Relaxed structures from a DFT study of interstitial C at the 30° Shockley partial in C (Fd-3m)

They can include metastable forms and reference structures, such as a clean host or a free molecule. Learned potentials proposed many of the starting structures, and made any amorphous part.

The defect in the perfect supercell (C577, charge -1, net moment 1 μB), relaxed in r2SCAN:
577
Lattice="13.0796 -12.3316 0 13.0796 12.3316 0 0 0 10.0687" pbc="T T T"
C 13.094 -12.31 0.01
C 13.089 -10.778 0.005
C 14.537 -10.27 0.001
C 10.173 -8.733 0.004
C 11.626 -8.219 0.002
C 7.266 -6.68 0.003
C 11.626 -6.679 -0.001
C 8.719 -6.166 0.002
C 8.72 -4.626 0
C 5.814 -4.112 0.003
C 5.814 -2.572 0.001
C 18.897 -2.573 0
C 23.329 -2.498 0.045
C 2.91 -2.056 0.006
C 20.353 -2.073 0.026
C 2.908 -0.516 0.003
C 20.35 -0.521 0.01
C 24.733 -0.482 0.017
C 17.44 0 0.002
C 21.803 0 0.016
C 17.439 1.542 0.003
C 21.8 1.542 0.009
C 14.532 2.056 -0.001
C 18.892 2.056 0.006
C 23.254 2.058 0.008
C 14.531 3.598 0.001
C 18.892 3.597 0.005
C 15.985 4.111 0.003
C 20.346 4.111 0.005
C 11.62 5.656 -0.001
C 15.986 5.652 0.005
C 13.078 6.169 0.006
C 17.439 6.166 0.005
C 13.091 7.713 0.022
C 17.442 7.707 0.005
C 14.54 8.223 0.011
C 14.539 9.765 0.011
C 11.67 10.334 0.027
C 10.325 8.339 0.143
C 8.99 8.084 0.452
C 18.175 -6.676 1.24
C 19.67 -4.603 1.242
C 16.717 -4.111 1.249
C 6.537 1.533 1.25
C 10.899 1.537 1.249
C 7.991 2.047 1.247
C 7.985 3.586 1.238
C 5.086 4.106 1.245
C 9.44 4.114 1.233
C 9.423 5.684 1.201
C 6.563 6.164 1.228
C 10.898 6.193 1.246
C 12.358 -10.267 1.265
C 12.355 -8.73 1.261
C 16.713 -8.735 1.251
C 9.446 -8.219 1.263
C 13.807 -8.218 1.257
C 9.446 -6.679 1.26
C 13.807 -6.678 1.254
C 6.54 -6.166 1.262
C 10.899 -6.165 1.258
C 15.26 -6.165 1.25
C 6.541 -4.626 1.261
C 10.899 -4.625 1.256
C 15.261 -4.624 1.251
C 7.994 -4.112 1.258
C 12.352 -4.111 1.254
C 3.637 -2.57 1.264
C 7.994 -2.572 1.256
C 12.353 -2.571 1.254
C 16.715 -2.569 1.255
C 21.062 -2.482 1.344
C 5.089 -2.058 1.26
C 9.447 -2.058 1.254
C 13.806 -2.056 1.254
C 18.169 -2.054 1.259
C 22.548 -2.002 1.303
C 0.739 -0.502 1.27
C 5.087 -0.518 1.258
C 9.447 -0.518 1.252
C 13.806 -0.514 1.254
C 18.167 -0.512 1.262
C 22.538 -0.486 1.286
C 2.186 0.005 1.264
C 6.54 -0.006 1.254
C 10.9 -0.003 1.252
C 15.259 0 1.257
C 19.619 0.006 1.27
C 23.992 0.022 1.276
C 2.183 1.545 1.26
C 15.258 1.542 1.258
C 19.619 1.545 1.265
C 23.985 1.554 1.27
C 3.634 2.054 1.255
C 12.351 2.055 1.253
C 16.712 2.056 1.261
C 21.073 2.059 1.267
C 12.35 3.598 1.253
C 16.712 3.598 1.262
C 21.072 3.599 1.264
C 13.804 4.112 1.259
C 18.165 4.112 1.263
C 13.806 5.654 1.263
C 18.166 5.652 1.263
C 15.261 6.167 1.264
C 10.998 7.744 1.325
C 15.268 7.709 1.27
C 12.417 8.234 1.312
C 16.718 8.22 1.265
C 12.384 9.784 1.287
C 13.824 10.288 1.277
C 21.111 -3.965 1.429
C 13.084 -10.783 2.523
C 14.536 -10.272 2.519
C 10.174 -8.73 2.523
C 14.534 -8.732 2.515
C 11.627 -8.217 2.519
C 15.987 -8.22 2.51
C 7.266 -6.679 2.521
C 11.626 -6.678 2.516
C 15.989 -6.678 2.506
C 8.719 -6.166 2.519
C 13.079 -6.165 2.513
C 17.445 -6.164 2.501
C 8.72 -4.626 2.517
C 13.079 -4.625 2.511
C 17.448 -4.62 2.504
C 5.816 -4.112 2.52
C 10.172 -4.112 2.514
C 14.532 -4.111 2.509
C 18.907 -4.103 2.503
C 5.816 -2.571 2.519
C 10.173 -2.572 2.513
C 14.533 -2.569 2.512
C 18.895 -2.553 2.523
C 2.915 -2.053 2.526
C 7.268 -2.058 2.515
C 11.626 -2.057 2.512
C 15.986 -2.054 2.513
C 2.912 -0.512 2.522
C 7.267 -0.518 2.512
C 11.626 -0.517 2.51
C 15.986 -0.513 2.515
C 20.337 -0.477 2.55
C 24.716 -0.5 2.534
C 0.008 0.01 2.529
C 4.363 -0.001 2.517
C 8.72 -0.004 2.51
C 13.079 -0.001 2.512
C 17.439 0.003 2.519
C 21.801 0.023 2.54
C 4.361 1.54 2.513
C 8.719 1.536 2.505
C 13.078 1.542 2.512
C 17.438 1.544 2.52
C 21.8 1.554 2.532
C 5.813 2.052 2.508
C 10.172 2.054 2.504
C 14.532 2.056 2.516
C 18.891 2.06 2.524
C 23.255 2.065 2.527
C 5.814 3.595 2.503
C 10.168 3.599 2.497
C 14.531 3.598 2.517
C 18.891 3.599 2.522
C 7.267 4.11 2.498
C 11.623 4.116 2.509
C 15.985 4.112 2.52
C 20.345 4.113 2.523
C 7.27 5.658 2.493
C 11.621 5.661 2.511
C 15.987 5.652 2.522
C 8.711 6.196 2.486
C 13.085 6.171 2.523
C 17.441 6.166 2.522
C 13.119 7.716 2.548
C 17.444 7.707 2.523
C 14.557 8.223 2.54
C 14.548 9.768 2.533
C 11.643 10.293 2.543
C 23.271 -2.543 2.554
C 20.337 -1.99 2.563
C 8.723 7.75 2.601
C 10.206 8.246 2.572
C 9.444 5.659 3.747
C 12.355 -10.271 3.782
C 12.353 -8.732 3.778
C 16.713 -8.735 3.767
C 9.446 -8.217 3.781
C 13.806 -8.219 3.773
C 9.446 -6.678 3.778
C 13.805 -6.679 3.77
C 18.166 -6.679 3.759
C 6.54 -6.166 3.78
C 10.899 -6.165 3.775
C 15.258 -6.165 3.766
C 6.541 -4.626 3.779
C 10.899 -4.625 3.772
C 15.257 -4.624 3.765
C 19.621 -4.619 3.769
C 7.994 -4.112 3.776
C 12.351 -4.112 3.77
C 16.711 -4.109 3.763
C 21.079 -4.096 3.821
C 3.64 -2.569 3.783
C 7.994 -2.572 3.773
C 12.352 -2.571 3.77
C 16.71 -2.566 3.772
C 21.072 -2.546 3.806
C 5.09 -2.057 3.778
C 9.447 -2.059 3.771
C 13.805 -2.055 3.77
C 18.162 -2.049 3.777
C 22.532 -2.039 3.803
C 0.733 -0.509 3.786
C 5.089 -0.516 3.775
C 9.447 -0.518 3.768
C 13.805 -0.514 3.771
C 18.163 -0.505 3.782
C 22.528 -0.5 3.797
C 2.184 0.002 3.781
C 6.541 -0.003 3.77
C 10.9 -0.003 3.767
C 15.258 0.001 3.773
C 19.613 0.024 3.795
C 23.983 0.009 3.792
C 2.182 1.543 3.776
C 6.54 1.538 3.766
C 10.899 1.538 3.764
C 15.258 1.543 3.775
C 23.981 1.548 3.786
C 19.614 1.555 3.79
C 3.634 2.055 3.771
C 7.993 2.052 3.762
C 12.352 2.055 3.769
C 16.711 2.057 3.778
C 21.071 2.065 3.788
C 7.992 3.595 3.756
C 12.35 3.599 3.769
C 16.711 3.598 3.779
C 21.072 3.602 3.784
C 5.086 4.109 3.762
C 9.445 4.113 3.753
C 13.805 4.112 3.776
C 18.165 4.112 3.781
C 13.807 5.653 3.781
C 18.166 5.652 3.781
C 6.539 6.168 3.754
C 10.9 6.173 3.773
C 15.263 6.167 3.783
C 10.915 7.72 3.807
C 15.273 7.709 3.791
C 12.37 8.227 3.801
C 16.721 8.221 3.786
C 12.365 9.771 3.797
C 13.816 10.281 3.791
C 13.08 -10.788 5.04
C 14.533 -10.276 5.035
C 10.172 -8.732 5.04
C 14.531 -8.735 5.031
C 11.625 -8.219 5.036
C 15.983 -8.223 5.026
C 7.266 -6.679 5.039
C 11.625 -6.679 5.033
C 15.981 -6.681 5.022
C 8.719 -6.166 5.037
C 13.076 -6.166 5.029
C 17.432 -6.168 5.017
C 8.72 -4.626 5.034
C 13.075 -4.625 5.027
C 17.428 -4.625 5.019
C 5.816 -4.112 5.039
C 10.173 -4.112 5.032
C 14.525 -4.111 5.024
C 18.88 -4.112 5.017
C 5.816 -2.571 5.036
C 10.174 -2.573 5.029
C 14.529 -2.569 5.028
C 18.888 -2.566 5.034
C 2.911 -2.055 5.042
C 7.268 -2.059 5.032
C 11.626 -2.058 5.028
C 15.981 -2.054 5.029
C 2.909 -0.514 5.038
C 7.268 -0.519 5.029
C 11.627 -0.519 5.026
C 15.983 -0.512 5.033
C 24.708 -0.51 5.049
C 0.002 0.003 5.044
C 4.361 -0.002 5.033
C 8.721 -0.006 5.025
C 13.079 -0.001 5.029
C 17.436 0.004 5.038
C 4.36 1.539 5.029
C 8.72 1.534 5.02
C 13.079 1.541 5.029
C 17.437 1.545 5.039
C 21.798 1.547 5.047
C 10.174 2.048 5.018
C 5.812 2.051 5.024
C 14.532 2.056 5.033
C 18.89 2.063 5.045
C 23.253 2.059 5.044
C 5.811 3.592 5.019
C 10.172 3.59 5.013
C 14.531 3.597 5.035
C 18.89 3.601 5.042
C 7.264 4.104 5.014
C 11.625 4.11 5.027
C 15.985 4.111 5.038
C 20.345 4.113 5.041
C 7.262 5.647 5.009
C 11.624 5.653 5.033
C 15.986 5.652 5.04
C 8.716 6.162 5.008
C 13.079 6.167 5.04
C 17.44 6.166 5.04
C 8.714 7.711 5.035
C 17.444 7.707 5.042
C 14.539 8.222 5.049
C 14.539 9.764 5.047
C 23.255 -2.563 5.058
C 20.343 -2.043 5.051
C 20.342 -0.503 5.05
C 21.799 0.008 5.052
C 13.085 7.71 5.054
C 10.175 8.225 5.059
C 11.63 10.28 5.054
C 12.352 -10.275 6.298
C 12.351 -8.735 6.294
C 16.708 -8.74 6.283
C 9.445 -8.22 6.298
C 13.803 -8.222 6.29
C 9.446 -6.68 6.295
C 13.801 -6.681 6.286
C 18.154 -6.687 6.271
C 6.54 -6.166 6.297
C 10.899 -6.166 6.292
C 15.25 -6.168 6.281
C 19.605 -6.177 6.264
C 6.542 -4.626 6.296
C 10.899 -4.625 6.29
C 15.245 -4.625 6.279
C 19.597 -4.632 6.263
C 7.994 -4.113 6.293
C 12.351 -4.112 6.288
C 16.689 -4.113 6.274
C 21.062 -4.121 6.253
C 3.636 -2.57 6.299
C 7.994 -2.573 6.29
C 12.352 -2.571 6.288
C 16.704 -2.569 6.286
C 21.068 -2.572 6.301
C 5.088 -2.058 6.294
C 9.447 -2.06 6.288
C 13.804 -2.056 6.288
C 18.159 -2.054 6.291
C 22.524 -2.056 6.314
C 0.728 -0.513 6.302
C 5.087 -0.518 6.291
C 9.447 -0.521 6.284
C 13.805 -0.515 6.289
C 18.163 -0.512 6.296
C 22.525 -0.514 6.31
C 2.18 -0.001 6.297
C 6.54 -0.006 6.286
C 10.902 -0.009 6.282
C 15.258 0 6.292
C 19.618 0.002 6.305
C 23.979 0.001 6.307
C 2.179 1.54 6.292
C 6.538 1.533 6.282
C 10.902 1.528 6.278
C 15.258 1.542 6.293
C 19.617 1.544 6.303
C 23.979 1.543 6.302
C 7.992 2.043 6.277
C 3.631 2.051 6.287
C 12.353 2.052 6.286
C 16.711 2.057 6.296
C 21.072 2.057 6.304
C 7.99 3.582 6.27
C 12.352 3.595 6.288
C 16.711 3.598 6.297
C 21.072 3.598 6.301
C 5.079 4.103 6.277
C 9.446 4.091 6.266
C 13.805 4.111 6.293
C 18.165 4.113 6.299
C 9.441 5.631 6.258
C 13.803 5.653 6.299
C 18.166 5.652 6.299
C 10.893 6.162 6.293
C 15.258 6.166 6.3
C 10.893 7.706 6.319
C 15.261 7.708 6.304
C 12.351 8.221 6.314
C 16.715 8.22 6.301
C 12.354 9.764 6.312
C 13.808 10.277 6.306
C 14.529 -8.737 7.547
C 15.978 -8.227 7.542
C 15.974 -6.685 7.537
C 13.077 -6.166 7.547
C 17.417 -6.176 7.528
C 13.077 -4.625 7.547
C 17.402 -4.629 7.519
C 10.173 -4.112 7.549
C 14.528 -4.111 7.544
C 18.829 -4.123 7.507
C 10.173 -2.572 7.547
C 14.53 -2.57 7.547
C 18.879 -2.576 7.545
C 7.267 -2.06 7.549
C 11.627 -2.058 7.546
C 15.983 -2.056 7.548
C 7.266 -0.522 7.545
C 11.627 -0.519 7.544
C 4.359 -0.005 7.549
C 8.72 -0.01 7.541
C 13.079 -0.002 7.547
C 4.356 1.534 7.545
C 8.719 1.525 7.535
C 13.079 1.54 7.547
C 5.808 2.043 7.54
C 10.178 2.032 7.529
C 5.804 3.581 7.533
C 10.178 3.558 7.52
C 7.256 4.087 7.525
C 11.624 4.103 7.545
C 7.247 5.625 7.514
C 8.708 6.123 7.491
C 8.682 7.681 7.464
C 13.079 -10.79 7.556
C 14.531 -10.278 7.551
C 10.172 -8.735 7.556
C 11.625 -8.22 7.553
C 7.266 -6.68 7.556
C 11.625 -6.68 7.551
C 8.719 -6.166 7.554
C 8.72 -4.626 7.552
C 5.814 -4.113 7.554
C 5.814 -2.573 7.552
C 23.248 -2.575 7.575
C 2.909 -2.057 7.557
C 20.342 -2.07 7.564
C 2.908 -0.516 7.554
C 15.985 -0.514 7.551
C 20.345 -0.523 7.564
C 24.706 -0.514 7.566
C 0.001 0.001 7.56
C 17.438 0 7.554
C 21.799 -0.006 7.569
C 17.438 1.542 7.555
C 21.799 1.539 7.563
C 14.531 2.055 7.551
C 18.892 2.056 7.559
C 23.252 2.056 7.56
C 14.531 3.597 7.553
C 18.892 3.597 7.558
C 15.984 4.111 7.555
C 20.345 4.111 7.558
C 11.617 5.653 7.555
C 15.985 5.652 7.557
C 13.074 6.167 7.559
C 17.439 6.166 7.557
C 13.075 7.71 7.571
C 17.441 7.707 7.557
C 10.146 8.218 7.58
C 14.532 8.222 7.564
C 14.536 9.764 7.562
C 11.626 10.275 7.571
C 20.936 -4.2 8.627
C 19.527 -4.652 8.722
C 9.442 5.547 8.734
C 12.354 -10.273 8.815
C 12.352 -8.733 8.811
C 16.704 -8.745 8.799
C 9.446 -8.22 8.814
C 13.805 -8.221 8.808
C 9.446 -6.68 8.812
C 13.804 -6.68 8.806
C 18.14 -6.702 8.782
C 6.54 -6.166 8.814
C 10.899 -6.166 8.81
C 15.256 -6.167 8.802
C 19.571 -6.207 8.763
C 6.541 -4.626 8.812
C 10.899 -4.625 8.808
C 15.256 -4.625 8.803
C 7.994 -4.113 8.81
C 12.352 -4.112 8.806
C 16.706 -4.113 8.799
C 3.635 -2.571 8.815
C 7.994 -2.573 8.808
C 12.353 -2.571 8.806
C 16.711 -2.571 8.806
C 21.073 -2.631 8.834
C 5.087 -2.059 8.811
C 9.447 -2.059 8.806
C 13.805 -2.056 8.806
C 18.165 -2.058 8.809
C 22.537 -2.082 8.843
C 0.732 -0.509 8.818
C 5.085 -0.521 8.808
C 9.447 -0.52 8.803
C 13.806 -0.515 8.806
C 18.166 -0.516 8.813
C 22.525 -0.526 8.829
C 2.181 0 8.813
C 6.537 -0.01 8.803
C 10.901 -0.006 8.803
C 15.259 0 8.809
C 19.621 -0.005 8.82
C 23.984 0.002 8.825
C 2.179 1.54 8.809
C 6.534 1.525 8.799
C 10.9 1.532 8.799
C 15.258 1.541 8.81
C 19.62 1.54 8.818
C 23.979 1.543 8.818
C 3.628 2.047 8.804
C 7.988 2.033 8.791
C 12.352 2.052 8.805
C 16.712 2.056 8.813
C 21.073 2.055 8.819
C 7.983 3.559 8.781
C 12.35 3.595 8.806
C 16.711 3.597 8.814
C 21.072 3.597 8.816
C 9.455 4.048 8.758
C 5.069 4.09 8.792
C 13.804 4.111 8.811
C 18.165 4.111 8.815
C 13.803 5.654 8.815
C 18.166 5.652 8.815
C 10.878 6.158 8.819
C 15.258 6.167 8.816
C 15.262 7.708 8.819
C 12.347 8.225 8.835
C 16.715 8.22 8.816
C 12.36 9.775 8.831
C 13.812 10.28 8.821
C 10.874 7.721 8.865
C 8.454 7.332 9.617
C 8.652 5.971 9.917
C 18.905 -4.112 10.045
C 10.171 3.584 10.048
C 7.229 4.053 10.042
C 7.216 5.556 10.017
C 14.535 -8.732 10.066
C 15.985 -8.222 10.061
C 15.986 -6.68 10.06
C 13.079 -6.166 10.065
C 17.439 -6.17 10.053
C 13.079 -4.625 10.064
C 17.445 -4.627 10.058
C 10.173 -4.112 10.066
C 14.532 -4.111 10.063
C 10.173 -2.572 10.065
C 14.533 -2.57 10.064
C 7.267 -2.059 10.067
C 11.626 -2.058 10.064
C 15.986 -2.056 10.065
C 7.266 -0.52 10.064
C 11.627 -0.517 10.063
C 15.986 -0.514 10.067
C 4.357 -0.007 10.067
C 8.72 -0.007 10.061
C 13.079 -0.001 10.064
C 4.354 1.529 10.063
C 8.718 1.532 10.057
C 13.079 1.54 10.064
C 5.8 2.034 10.058
C 10.173 2.047 10.057
C 5.793 3.562 10.052
C 11.622 4.11 10.063
